Crystal; Space group; Functional; Result
Pu(OH)2Br; P21/m; HSE06; theoretical smallest direct gap 3.29 eV
cubic K2SnCl6; Fm-3m; HSE06; "theoretical smallest direct gap 3.72 eV; theoretical SOC-corrected band gap 3.70 eV; theoretical E_g^dir (with SOC) 3.70 eV"
Cs₅GaBr₆; No. 12; HSE06; "theoretical smallest direct gap 4.91 eV; theoretical SOC-corrected band gap 4.88 eV"
Zn₄B₆O₁₂S; No. 217; GW (G0W0@r2SCAN); "theoretical smallest direct gap 7.55 eV; quasiparticle renormalization factor Z at the VBM 0.81; quasi-particle pole strength at the conduction band bottom 0.85; theoretical SOC-corrected band gap 7.55 eV; theoretical E_g^dir (with SOC) 7.55 eV"